According to r²SCAN+SOC, an Au-on-Zn substitution in YZnGa (space group P63mc, #186) (on 1 of 8 sublattice sites) has a near-Fermi-level density of states (DOS, window half-width ≈ 0.4 eV) of 0.256 states/eV per atom.
At the DFT (r2SCAN) level, neutral In on the Al site (next to 4 As) in In4Al4P3As5 (space group Cm, #8) (32 atoms per supercell) shows a calculated widest DOS gap near the Fermi level E_F of 1.293 eV and a calculated energy of the lowest unoccupied state relative to the highest occupied state of 1.293 eV.
At the DFT (PBEsol) level, a Si-on-Ga substitution (14-fold site) in Ru3PtGa4 (space group R-3m, #166) (on 1 of 16 sublattice sites) shows a near-Fermi-level density of states (DOS, window half-width ≈ 0.4 eV) of 0.361 states/eV per atom.
At the hybrid DFT (HSE06) level, a Cl-on-O substitution in cubic BaFeO3 (on 1 of 24 sublattice sites) shows a net spin magnetic moment per cell of 33 μ_B and a maximum site-projected spin moment of 3.809 μ_B.
At the DFT (PBEsol) level, CoPdGe2Si2 (space group R3m, #160) shows a bulk elastic modulus of 142 GPa.
At the DFT (r2SCAN) level, a neutral Sn vacancy (next to 2 Ge and 2 Si) in ordered Si0.5Ge0.3Sn0.2 (space group Imm2, #44) (30 atoms per supercell) shows a calculated energy of the lowest unoccupied state relative to the highest occupied state of 0.000 eV.
At the r²SCAN+D3(BJ) level, a sheet of Sr2ZnO2I2 (space group I4/mmm) (3 layers) shows an electron affinity (EA) of 3.33 eV.
At the hybrid DFT (HSE06) level, Mg2SeS (space group Fmm2) shows a VRH shear modulus G of 9.98 GPa, an E_Hill of 27.65 GPa, a mixing energy relative to MgSe and MgS in the I-43m structure of 2.495 meV/atom, a Voigt-Reuss-Hill Poisson ratio ν_VRH of 0.385, a longitudinal wave velocity of the polycrystalline aggregate of 4.958 km/s and a transverse sound velocity v_t of the polycrystalline aggregate of 2.147 km/s.
At the MGGAC level, the (100) FeHgO surface (space group C2/m, #12) (t_film = 4.3 Å) (remark: doubtful) shows an ionization potential (IP) of 4.67 eV.
At the SevenNet-l3i5 (machine-learned potential) level, a two-dimensional (2D) nanosheet of Fe2Ga2S5 (space group P63/mmc, #194) (1 layer thick) (remark: not the ground state; doubtful: it includes the strain energy of another functional's geometry) shows an E_f of -0.46 eV atom⁻¹.
At the DFT (r2SCAN) level, a Sn-on-Ge substitution in Ca2Cu3Ge (space group P63/mmc, #194) (on 1 of 6 sublattice sites) shows a substitution energy E_sub of 0.17 eV.
According to PET-MAD-S 1.6 (machine-learned potential), GaIn4P2Sb3 (space group Cm, #8) has a V/N of 29.9 Å3/atom.